Calculated properties

MgSe/CdSe on GaSb(001) by HSE06 + SOC -> conduction band step from MgSe to CdSe -1.272 eV, valence band step from CdSe to MgSe -0.703 eV, calculated bandgap of MgSe 3.363 eV, calculated bandgap of CdSe 1.388 eV
PbSe(100)/Ag2GeS3(010) interface by r²SCAN+rVV10 -> work of separation 0.60 J/m^2, shortest interatomic distance across the interface 2.41 angstrom, interface dipole Δ -0.83 eV
P21/c As2Se3(010) on P-62m SrAs(10-10) by r²SCAN+rVV10 -> work of separation 0.92 J/m^2, shortest interatomic distance across the interface 2.42 angstrom, interface dipole Δ 1.76 eV
P-4m2 InGaP2(100) [zincblende (110)] on I-42d CuInSe2(110) by r²SCAN+rVV10 with dielectric-dependent hybrid r²SCAN band edges (remark: not checked against measurements) -> valence band step from CuInSe2 to InGaP2 -0.22 eV, conduction band step from CuInSe2 to InGaP2 0.90 eV
PdCoO2(0001)/Ca3BN3(110) interface by r²SCAN+rVV10 with HSE06 band edges (remark: this method failed a lab check: a barrier's change between two metals on one substrate) -> n-type Schottky barrier height -0.04 eV, p-type Schottky barrier height 1.33 eV
amorphous Zn0.8Y0.2O1.1 on GaN by dielectric-dependent PBE0 (remark: a learned potential made the glass) -> calculated band-gap energy of the gate insulator 3.638 eV
film of VPd3 on Si(110) by r²SCAN with HSE06 band edges (remark: this method failed its lab check) -> n-type Schottky barrier height 0.57 eV, p-type Schottky barrier height 0.55 eV
HfO2(011) [Pbca]/WC(11-20) interface by r²SCAN+rVV10 (remark: an idealized interface; this method failed its lab check) -> high-frequency (clamped-ion) inverse interface capacitance 0.5 m²/F, interface contribution to EOT (frozen ions) 0.2 angstrom
AgAlSe2(101)/CdGeAs2(101) interface, fit 2 by r²SCAN+rVV10 -> work of separation 0.69 J/m^2, shortest interatomic distance across the interface 2.41 angstrom, interface dipole Δ 0.04 eV
Ag2F(01-11)/InP(110) interface by r²SCAN+rVV10 with HSE06 band edges (remark: this method failed a lab check: a barrier's change between two metals on one substrate) -> n-type Schottky barrier height 0.56 eV, p-type Schottky barrier height 0.82 eV
Ta-ended Ta2N(10−11) covered by Nb(110) by r²SCAN+rVV10 -> work of separation 4.55 J/m^2, adhesion energy W_ad (capped at twice the metal's surface energy) 4.55 J/m^2, equilibrium wetting angle θ_eq 33 °, equilibrium interface separation d_eq 1.56 angstrom
SnO2(100) with a Sb2Se3(100) overlayer by r²SCAN+rVV10 with HSE06 band edges -> valence band step from SnO2 to Sb2Se3 2.76 eV, conduction band step from SnO2 to Sb2Se3 1.25 eV
tetragonal zirconia-type ZrO2(101) covered by Pt(001) by r²SCAN+rVV10 -> equilibrium interface separation d_eq 1.66 angstrom
largely disordered BaRu in contact with a-ZrO2, with 2 O/nm² at the interface by r2SCAN (remark: a learned potential made the glass) -> separated-electrode WF 2.540 eV, unrelaxed W_sep 3.137 J/m^2
PdBi2/monolayer HfSe2 junction by r²SCAN+rVV10 with HSE06 band edges (remark: this method failed a lab check: a barrier's change between two contacts, against spectra) -> n-type Schottky barrier height 0.204 eV, p-type Schottky barrier height 0.932 eV
GaSb(110) with a cubic CdSe(110) overlayer by r²SCAN+rVV10 (remark: this method missed its lab check) -> conduction band step from GaSb to CdSe -0.70 eV